Q: What does PBEsol give for Ni2PdSi2 in P4/mbm, tetragonal?
A: The ρ(300 K) is 19.6 μΩ cm.

Q: What does HSE06 give for Nb5Mo3 in P4/mmm?
A: The B0 is 215 GPa.

Task: estimate the rev-vdW-DF2 result for Au2Pd2SnSb in R3m, rhombohedral.
Answer: calculated bandgap 0.00 eV

Q: What does r2SCAN give for Na4Hg4TeSe3 in Cm, monoclinic?
A: The orientationally averaged effective hole mass (harmonic average) is 0.595 m₀, the highest Γ-point phonon frequency of the simulation cell is 225.8 1/cm and the mixing energy relative to NaHgSe and NaHgTe in the C2/m structure is 3.079 meV/atom.